At the r²SCAN+rVV10 level, a two-dimensional crystal of trigonal SbSe$_{2}$ (P-3m1, #164) (3L) shows a calculated band-gap energy of 0.00 eV. According to PBEsol+DMFT, a (0001)-oriented surface of hexagonal Co (P6/mmm, #191) (3.2 Å slab) has a calculated band-gap energy of 0.00 eV. In experiments on bulk Co (phase not stated), the band gap is 0 eV (a metal, no gap). At the MS-PBEl level, MoNiCu2 (P4mm) shows a calculated band-gap energy of 0.00 eV. According to r²SCAN+rVV10, tetragonal NbCoSi (P4/nmm, #129) has a calculated band-gap energy of 0.00 eV. At the HSE level, orthorhombic Pt$_{2}$Cu (Cmcm, #63) shows a calculated band-gap energy of 0.00 eV. At the HSE level, tetragonal HgZn$_{4}$Te$_{5}$ (I-4m2, #119) shows a calculated band-gap energy of 1.53 eV. According to HSE, a (110)-oriented surface of tetragonal InGa$_{2}$Al$_{2}$N$_{5}$ (I4mm, #107) (6.4 Å slab) has a calculated band-gap energy of 1.34 eV. According to MS-PBEl, a (110)-oriented surface of Heusler ZrPd$_{2}$In (9.2 Å slab) has a calculated band-gap energy of 0.00 eV. As measured, bulk ZrPd2In (Heusler, Fm-3m) has a band gap of 0 eV (a metal, no gap). According to HISS, the (11-20) surface of SrNiF6 (R-3m) (7.1 Å film) has a calculated band-gap energy of 5.09 eV. At the GW (G0W0 from PBEsol) level, a sheet of HfPt2S6 (R-3) (1 layer) shows a calculated band-gap energy of 2.84 eV. According to HSE, a (001)-oriented film of YAgS$_{2}$ (film thickness ~12 Å, plane indexed on the ordered lattice, Te replacing the outermost S atoms) has a calculated band-gap energy of 2.44 eV. At the PBEsol+DMFT level, monoclinic Nb$_{4}$Co$_{3}$Ir (Pm, #6) shows a calculated band-gap energy of 0.00 eV.